With transition-state theory on r²SCAN+rVV10 (no better than guessing on published processes), we obtain for the initial uptake of bis(ethylbenzene)molybdenum with no inhibitor on bare Mo(110) versus α-cristobalite SiO2(101) with 4.9 single silanols per nm² (precursor at 10 Pa) (remark: this method missed its lab check on sticking probabilities; first steps on ideal surfaces, not a film's selectivity; the limits are for a further step that takes 1 s or no time; this approach missed its lab check on selectivity; uptake on Mo(110) may be too high; uptake on hydroxylated cristobalite may be too low) a lower limit of log10 of the uptake rate on Mo(110) over that on hydroxylated cristobalite (150 °C) of 10.8, a lower limit of log10 of the uptake rate on Mo(110) over that on hydroxylated cristobalite (250 °C) of 9.9, a lower limit of log10 of the uptake rate on Mo(110) over that on hydroxylated cristobalite (350 °C) of 9.3, a upper limit of log10 of the uptake rate on Mo(110) over that on hydroxylated cristobalite (150 °C) of 13.0, a upper limit of log10 of the uptake rate on Mo(110) over that on hydroxylated cristobalite (250 °C) of 14.2 and a upper limit of log10 of the uptake rate on Mo(110) over that on hydroxylated cristobalite (350 °C) of 15.1.